Simulation summary

| Formula | Space group | System | Functional | Remark | Result |
|---|---|---|---|---|---|
| BaSnN₂ | R3̄m | - | r²SCAN | - | volume 15.9 Å³/atom |
| Li3BaHg2 | P6/mmm | wavelength: 555, thickness: 10 | PBEsol | - | redness a* 4; yellowness b* 4; chroma C* 6; share of sunlight that a flat surface absorbs 25 %; transmittance of daylight through a film 10 nm thick 47 %; width of the hyperbolic range of photon energy 0.00 eV |
| LaCu₄PO | Cmcm | - | PBEsol | - | density 7.26 g/cm³; states at Fermi level 0.25 per eV per atom |
| ThSbN | I4/mmm | - | r2SCAN+rVV10 | - | volume 23.3 Å³/atom |
| Hg₂O | P3̄m1 | - | r2SCAN+rVV10 | - | density 13.66 g/cm³; energy above competing phases 81 meV/atom; cohesive energy 1.66 eV/atom; states at Fermi level 0.12 per eV per atom |
| SrBiS₂Br | Pnma | - | r2SCAN+rVV10 | - | computed band gap 2.20 eV |
| YIn(AsO4)2 | I-4m2 | - | a calculation of effective masses (r2SCAN on HSE06's structure, without spin-orbit coupling) | - | hole mass in the lightest direction 2.84 mₑ; hole mass in the heaviest direction 5.49 mₑ; holes' distance to the next band at their edge 0.21 eV; electrons' least distance to the next band, among the states near their edge 2.87 eV; holes' least distance to the next band, among the states near their edge 0.06 eV |
| Cd₇Te₆I₂ | P4̄m2 | start: r²SCAN | GW (G0W0 from r2SCAN) | - | computed band gap 2.09 eV |
| LaRh4Be6 | P-6m2 | - | r²SCAN | - | energy of formation -0.31 eV/atom |
| Sc(SCN)S | P21/m | - | r2SCAN+rVV10 | - | volume 19.9 Å³/atom |
| tolovkite (IrSbS) | P213 | temperature: 300 | Boltzmann equation in r2SCAN | - | mean lattice thermal conductivity in r2SCAN at 300 K 22.7 W/(m K) |
| Hf2AuBe2 | I4/mmm | - | r²SCAN | - | volume 16.2 Å³/atom |
| CsSbF₄ | Pmmn | - | HSE06 | - | computed band gap 5.47 eV |
| MoSi2-type Ti₂Pd | I4/mmm | - | r2SCAN, for the best-conducting or the mean polarisation | above a zero of ε1 at 0.67 eV that is too damped to count | energy of the lowest plasmon for the best-conducting or the mean polarisation 11.07 eV |
| Zr₂(CN₂)N₂ | P3̄m1 | - | r2SCAN+rVV10 | - | computed band gap 2.33 eV |
| ThSiTe | P4/nmm | - | r2SCAN+rVV10 | - | net moment 0.00 μB/atom |
| RaPbW₂O₈ | I4̄ | - | r²SCAN | - | net moment 0.00 μB/atom |
| Cs₈Hf₄AsF₂₁ | P3m1 | - | r²SCAN | - | energy of formation -3.48 eV/atom |
| SrMg2Sb2 | P-3m1 | - | r2SCAN+rVV10 | - | lattice thermal conductivity in its best direction at 300 K by the Boltzmann equation in r2SCAN 8.27 W/(m K) |
| Cu₃In₇Sn₂S₁₆ | Pmm2 | - | r²SCAN | - | volume 21.5 Å³/atom |
| LiHfSn | P6₃/mmc | - | r²SCAN | - | computed band gap 0.00 eV |
| KNiO₂ | I4̄2d | - | r2SCAN+U | - | largest atomic moment 1.81 μB; magnetisation 0.00 T; lead of parallel spins over the best other order -175 meV per magnetic atom |
| tetradymite-type Hf₂PTe₂ | - | - | r2SCAN+D4 | - | density 8.53 g/cm³; energy above competing phases -4 meV/atom; states at Fermi level 0.29 per eV per atom |
| Mg₄In₃N | P3̄m1 | - | r²SCAN | - | volume 19.9 Å³/atom |